crystal	space group	functional	remark	result
CaS2C2O6H6	R-3	PBEsol+D3(BJ)	doubtful	hole effective mass (harmonic mean over directions) 6.551 m0
intermetallic Au<sub>3</sub>Ag<sub>4</sub>Pd<sub>2</sub>In<sub>3</sub>	#156	hybrid DFT (HSE06)	-	electronic DOS in a window of about ±0.4 eV centered on the Fermi energy 0.279 states/eV per atom